With r²SCAN, we obtain for a CuAu31S16(02-21) slab (R-3m) a surface energy γ of 0.52 J/m2.